Simulation summary

Within RPBE ΔSCF on r²SCAN+rVV10 geometries, a surface W atom (bonded to 10 W, and to Al of the adsorbate; level with the adsorbate-free surface's top heavy atom; one of 2 alike) beside reacted AlCl3 (split into AlCl (on W) and 2 × Cl (on W)) on bare W(110) (coverage 0.88 per nm²) (remark: its lab check passed, but had no case like this; other products may be lower) is found to have a W 4f7/2 core-level binding energy (CLBE, Fermi-level reference, aligned to one measured peak) of 30.97 eV and a W 4f7/2 chemical shift referenced to the substrate's own W 4f7/2 line of -0.42 eV.